Calculated properties

formula, space group, case, method, remark, result
SbVSe4, "Imma, No. 74", "(110) slab, t_film = 5.2 Å", PBE, -, work function 4.58 eV
Cd5ZnS5Se, "P2, No. 3", "Sb incorporated on the S sublattice (site 2 of 3), sublattice concentration 1/10", r2SCAN, doubtful: it includes the strain energy of another functional's geometry, substitution energy 2.55 eV